| formula | symmetry | functional | bulk modulus [GPa] |
|---|---|---|---|
| monoclinic Na₈Mg₉Al₆SiP₁₆ | Cm | r²SCAN | 45 |
| trigonal Pt₈Ag | P3̄1m | r²SCAN | 250 |
| trigonal TaPt₆Cu₂ | P3̄1m | r²SCAN | 233 |
| monoclinic Ni₃Bi₂S₂ | C2/m | r2SCAN+rVV10 | 74 |
| monoclinic HgBeF₄ | P2₁/c | r²SCAN | 85 |
| LiIn5Se8 | R-3m | r²SCAN | 56 |
| hexagonal LaRu₃Si₂ | P6/mmm | r²SCAN | 183 |
| rhombohedral Y₂(SO₄)₃ | R3̄c | r²SCAN | 49 |
| orthorhombic LiNi₂MnO₄ | Cmmm | r2SCAN+U | 168 |
| tetragonal Sr₂ZnO₂Cl₂ | I4/mmm | r²SCAN | 64 |
| orthorhombic TaNb₂B₄ | Immm | r²SCAN | 291 |
| tetragonal TaW₂B₂ | P4/mbm | r²SCAN | 322 |